First-principles data

compound, symmetry, case, theory, energy of formation [eV per atom], lab value
monoclinic Pt3Sr2O8, "C2/m, monoclinic", NM calculation, r²SCAN, -1.5, -
hexagonal tungsten dinitride (WN2), "P6422, hexagonal", -, r²SCAN, -0.3, -
orthorhombic Pt2PdMg8, "Immm, orthorhombic", -, r²SCAN, -0.6, -
tetragonal Zn9Cu2Ca, "I41/amd, tetragonal", -, HSEsol, -0.2, -
orthorhombic Ni4ZrHf2Si4, "Immm, orthorhombic", -, r²SCAN, -0.9, -
monoclinic WO5P, "P21, monoclinic", -, r2SCAN+U+rVV10, -2.3, -
orthorhombic RbTe4, "Pbcm, orthorhombic", -, r2SCAN+rVV10, -0.4, -
trigonal CrErTeO6, "P-31c, trigonal", -, HSE, -2.2, -
tetragonal In2TeS4, "I4/m, tetragonal", -, r²SCAN, -0.5, -
rhombohedral HfCaN2, "R-3m, rhombohedral", -, r²SCAN, -1.8, -
rhombohedral Fe17ErNd, "R3m, rhombohedral", -, r²SCAN, 0.0, -
monoclinic FeMn2SbO6, "P21/c, monoclinic", -, r²SCAN, -1.7, -
hexagonal Rh5Y, "P6/mmm, hexagonal", -, r²SCAN, -0.3, -
orthorhombic Ca2BiO6As, "Cmc21, orthorhombic", -, r2SCANh, -2.3, -
NaMgBO3, C2/c, -, r²SCAN, -2.6, -
orthorhombic SnCoMn2, "Imm2, orthorhombic", -, r²SCAN, 0.0, -
orthorhombic RhMo5Nb6, "Immm, orthorhombic", -, r²SCAN, -0.2, -
La2Co2O3S2, I4/mmm, -, r²SCAN, -2.2, -
monoclinic LiBH3, "C2/m, monoclinic", -, r2SCAN+rVV10, -0.4, -
Ti3Mn2In, P3m1, -, r²SCAN, -0.1, -
tetragonal Sn5In24, "I4/m, tetragonal", -, r²SCAN, 0.0, -
monoclinic Sc6SbSe5, "C2/m, monoclinic", -, r²SCAN, -1.7, -
monoclinic MnNa2O3, "C2/m, monoclinic", -, HSE, -1.7, -
KSrCl3, R-3, -, r2SCAN+rVV10, -2.6, -
orthorhombic Al2Mn3B2, "Cmmm, orthorhombic", -, r²SCAN, -0.3, -
orthorhombic CrV5, "Cmmm, orthorhombic", -, r²SCAN, 0.0, -
monoclinic Mg2GeSiN4, "Pc, monoclinic", -, HSE, -0.9, -
Mg3Al2Se6, R-3m, -, r²SCAN, -1.3, -
Ti2Ta3B6, Amm2, -, r²SCAN, -1.0, -
rhombohedral tribarium diarsenate (Ba3(AsO4)2), "R-3m, rhombohedral", -, r2SCAN+rVV10, -2.6, formation enthalpy = -3421.7 kJ/mol (298.15 K)
trigonal SnCo8Sc3, "P3m1, trigonal", NM calculation, r²SCAN, -0.1, -
cubic niobium iron antimonide (NbFeSb), "F-43m, cubic", -, r²SCAN, -0.3, -